Calculated properties

In<sub>2</sub>Sb<sub>2</sub>Te<sub>5</sub>Se, 2D sheet / DFT-HSE06 (remark: doubtful) / CBM depth below vacuum: 4.8 eV
YSc<sub>3</sub>InN<sub>5</sub> (space group I4mm), (110) surface, 6.9 Å thick layer / DFT-PBEsol / CBM depth below vacuum: 2.7 eV
orthorhombic perovskite BaZrS<sub>3</sub>, (100) surface, 10.6 Å thick layer / HSE06@PBE / CBM depth below vacuum: 4.2 eV
CdHgSTe (space group P3m1), (11-20) surface, 4.4 Å film / DFT-PBEsol / CBM depth below vacuum: 3.6 eV
alpha-cristobalite SiO<sub>2</sub>, (001) surface, 12.4 Å thick layer / HSE06@PBE / CBM depth below vacuum: 3.9 eV [expt.: SiO2 (amorphous): electron affinity = 0.9 eV (298 K)]
InGaS<sub>2</sub> (space group R3m), 2D sheet, 4 monolayers / HSE06@PBE (remark: doubtful) / CBM depth below vacuum: 5.0 eV
Al2InGa3Sb6 (space group Cm), (010) surface, 13.1 Å film / LAK / CBM depth below vacuum: 3.8 eV
Ge2Sb2Se5 (space group P-3m1), sheet, 1 layer / rev-vdW-DF2 / CBM depth below vacuum: 4.9 eV
CuYOS (space group R3m), (11-20) surface, 5.7 Å thick layer / DFT-PBEsol / CBM depth below vacuum: 2.4 eV
SnSb<sub>2</sub>Te<sub>4</sub>, 2D sheet / DFT-PBE / CBM depth below vacuum: 4.3 eV
B1 YN, (001) surface, 7.3 Å thick layer / SCAN / CBM depth below vacuum: 2.6 eV
AuGaTe2 (space group R3m), (11-20) surface, 4.5 Å film / DFT-PBEsol / CBM depth below vacuum: 3.9 eV
Si<sub>3</sub>H, 2D sheet, Cl-terminated in place of the outermost H / DFT-r2SCAN / CBM depth below vacuum: 4.7 eV
CdZnS<sub>2</sub> (space group P3m1), (11-20) surface, 5.9 Å thick layer / DFT-PBEsol / CBM depth below vacuum: 3.8 eV
AlVO4 (space group I-4m2), (100) surface, 7.4 Å film / DFT-PBE / CBM depth below vacuum: 6.7 eV
ZrTiO<sub>4</sub> (space group P2<sub>1</sub>), (001) surface, 15.2 Å thick layer / DFT-PBEsol / CBM depth below vacuum: 1.7 eV